compound & space group & system & theory & remark & result \\
\hline
Zn8Ni4Na (110) & I4/mmm & slab: large & RPBE & relaxed again to a volume 8% larger than its try's & E_ads(H) from RPBE -0.68 eV; RPBE adsorption energy of CO -1.937 eV; H adsorption energy minus CO adsorption energy (RPBE) 1.26 eV \\
BiYTe3 (0001) & R3m & - & r²SCAN+rVV10 & - & E_surf 0.18 J/m² \\
PbLa24Ti11O60 & Pm & - & DFT (r2SCAN) & - & calculated energy band gap 2.91 eV \\
Li2SrCoO4 & I-42m & (100) surface & DFT (r2SCAN) & - & E_surf 0.97 J/m² \\